First-principles data

1. otherwise H-covered Si(001)-2×1, band of the Si-H stretch of SiH bonded to Ge and two Si (one mode per cell) at the reacting site after the step Cl* + H* → HCl(g) (with one atom from each of two neighbouring top atoms that aren't dimerised (SiH-Cl and GeH-H); each site atom also has an outer H), 2.4 nm² cell: r²SCAN+rVV10 (remark: not checked against measurements; this method's intensities are noisy on Si and Ge, and weak ones by twofold or more; the product may have lower forms) out-of-plane IR intensity per cell 18 km/mol